DFT results

Within r²SCAN, an orthorhombic CuNb2Si2(121) slab (Immm, orthorhombic) is found to have a work function of 4.3 eV.

a cubic Co3Fe5(110) slab (Im-3m, cubic) was studied in r²SCAN, where its meta-GGA (r2SCAN) adsorption energy for *O equals -1.022 eV.

Within r²SCAN, an orthorhombic FeGdNi4(201) slab (Cmmm, orthorhombic) is found to have a work function of 3.9 eV.

trigonal CoGa35N36 (P3m1, trigonal) was studied in HSE06, where its computed Eg equals 2.5 eV.